Simulation summary

PBEsol on HSE06 geometries predicts that Be on Al's site next to Ti on Al's site in wurtzite AlN (space group P63mc) (charge +1, spin 1/2, about Cs symmetry, nucleus: Al with 4 N at 1.87 to 1.89 Å, 1.89 Å from the atom with the most spin) has a quadrupole coupling constant C$_{Q}$(²⁷Al) of 4.16 MHz and an integrated spin magnetization in the atom's Voronoi volume of 0.001 electrons.
PBEsol on HSE06 geometries gives F on O's site next to N on O's site in theta-Al2O3 (space group C2/m) (charge +1, spin 1/2, on the O site with 3 Al at a mean 1.83 Å and the O site with 3 Al at a mean 1.79 Å, about C1 symmetry, nucleus: Al with 3 O at 1.75 to 1.79 Å and 1 N at 1.84 Å, 1.84 Å from the atom with the most spin) a quadrupole coupling constant C$_{Q}$(²⁷Al) of 5.20 MHz and an integrated spin magnetization in the atom's Voronoi volume of 0.004 electrons.